Computed values

LiO₂V (Cmc2₁, no. 36) by r2SCAN+U → average volume per atom 9.2 Å³ per atom